First-principles data

At the r2SCAN level, ScCmO$_3$ [Pnma, #62] shows a net moment of 0.00 μB per formula unit.
At the r2SCAN+U level, Na$_2$WF$_7$ [C2/c, #15] shows a sizes of spin moments (with spin-orbit coupling, W) of 0.46 μB.
At the r2SCAN level, Cu2MgV2O8 [P21/c] shows a shear modulus of 45.9 GPa, a Young's modulus of 120 GPa, a Poisson ratio of 0.30, a density of 4.12 g/cm³, a hydrostatic bulk modulus of 98.8 GPa and a universal anisotropy index of 0.53.
At the r2SCAN+U level, Na$_6$VF$_8$ [Fm-3m, #225] shows a formation energy of -2.97 eV per atom.
According to r2SCAN, Y3Ga2Al7 [Cmmm] has an interband ε2 (0.5 eV) of 70, an interband ε2 (0.75 eV) of 54, an interband ε2 (1 eV) of 39, an interband ε2 (1.25 eV) of 39, an interband ε2 (1.5 eV) of 33 and an interband ε2 (2 eV) of 24.
According to r2SCAN, Y7Ga3N2 [Cmmm] has an interband ε2 (3 eV) of 11 and an interband ε2 (5 eV) of 7.5.
At the r2SCAN level, ScZrGa [I4mm] shows a unscreened plasma energy of free electrons of 3.69 eV, a least unscreened plasma energy over polarisations of 2.42 eV, a lowest plasmon of 14.89 eV, a plasmonic quality −ε1/ε2 at 633 nm of 0.13, a sunlight absorbed by an opaque piece of 43 % and a daylight through a 10 nm film of 22 %.
According to r2SCAN, Ba$_3$Cu$_3$Ga$_8$ [Immm, #71] has a states at the Fermi level per eV per atom of its element (Ba 5d) of 0.37, a states at the Fermi level per eV per atom of its element (Cu 3d) of 0.056, a states at the Fermi level per eV per atom of its element (Ga 4s) of 0.033 and a states at the Fermi level per eV per atom of its element (Ga 4p) of 0.22.
At the r2SCAN level, PbVTeO$_6$ [P-31c, #163] shows a nearest neighbours (Te–O) of 1.93 Å, a nearest neighbours (V–O) of 1.93 Å and a nearest neighbours (Pb–O) of 2.57 Å.
At the r2SCAN level, Cu$_3$Ag$_3$Zn$_2$ [Amm2, #38] shows an interband ε2 (0.5 eV) of 35, an interband ε2 (0.75 eV) of 17, an interband ε2 (1 eV) of 30, an interband ε2 (1.25 eV) of 28, an interband ε2 (1.5 eV) of 11 and an interband ε2 (2 eV) of 4.7.
According to r2SCAN, NdCuGa$_3$ [I4mm, #107] has an electrons per atom (filled shells, Ga 4p) of 2.2 and a band centre from the Fermi level (filled shells, Ga 4p) of -3.31 eV.
At the r2SCAN level, Sc$_4$SnSbN [Cmcm, #63] shows an elastic constant (C44) of 28.9 GPa, an elastic constant (C55) of 68.5 GPa and an elastic constant (C66) of 29.5 GPa.
At the r2SCAN+rVV10 level, CsEu$_2$I$_5$ [P2$_1$/c, #14] shows a band centre from the valence band top (filled shells, I 5p) of -3.68 eV.
According to r2SCAN, Mg4RuPtGe2 [P-6m2] has a calculated band gap with spin-orbit coupling of 0.00 eV.
At the r2SCAN+rVV10 shifted to the HSE06 gap level, BaLa$_2$PtTe$_5$ [P4/mbm, #127] shows a refractive index at 589 nm (across c) of 3.51 and a refractive index at 589 nm (along c) of 4.02.
According to r2SCAN+U, GaV2O5 [P-1] has an electron density of states mass of 2.5 m_e, an effective density of conduction states at 300 K of 9.9e+19 per cm³, a distance to the next conduction band of its spin of 0.22 eV, a hole mass of 22 m_e, a hole density of states mass of 8.9 m_e and an effective density of valence states at 300 K of 6.7e+20 per cm³.
At the r2SCAN shifted to the HSE06 gap level, Ag$_2$Cr$_3$TaS$_8$ [P1, #1] shows a calculated onset above band gap of 0.31 eV, an onset of direct absorption at 10 per μm of 2.17 eV, a direct absorption at 589 nm of 7.3 per μm and an efficiency of an ideal solar cell 0.5 μm thick by direct absorption of 22.9 %.
At the r2SCAN level, CaAg$_3$O$_4$ [Pm-3n, #223] shows a mean Bader charge (Ag) of 0.85 e, a mean Bader charge (Ca) of 1.63 e and a mean Bader charge (O) of -1.04 e.
At the r2SCAN level, LaRhAsN [P4/nmm, #129] shows a quadrupole coupling size (N) of 1.45 MHz and a highest NQR line (N) of 1.09 MHz.
At the r2SCAN level, BaMgIn$_2$ [R-3m, #166] shows a mean Bader basin volume (Ba) of 32.2 Å³, a mean Bader basin volume (Mg) of 10.2 Å³ and a mean Bader basin volume (In) of 44.6 Å³.
At the r2SCAN level, Mn2FeSi [F-43m] shows an elastic constant (C11) of 207 GPa, an elastic constant (C12) of 101 GPa and an elastic constant (C44) of 153 GPa.
At the r2SCAN shifted to the HSE06 gap level, Na2Ca2(CO3)3 [Amm2] shows an onset of direct absorption at 1 per μm of 7.42 eV, a calculated onset above band gap of 0.76 eV, an onset of direct absorption at 10 per μm of 8.33 eV, a direct absorption at 589 nm of 0.00 per μm and an efficiency of an ideal solar cell 0.5 μm thick by direct absorption of 0.0 %.
At the r2SCAN level, Y$_5$GeP$_4$ [I4/m, #87] shows a states at the Fermi level of 0.37 per eV per atom.
At the r2SCAN level, La$_2$RuP [Amm2, #38] shows a plasma frequency of 2.88 eV, a rms Fermi velocity of 3.24 ×10⁵ m/s, a resistivity times mean free path of 20.5 ×10⁻¹⁶ Ω m², a lowest plasma frequency of 1.79 eV, a highest plasma frequency of 3.79 eV and a resistivity times mean free path along best axis of 12.8 ×10⁻¹⁶ Ω m².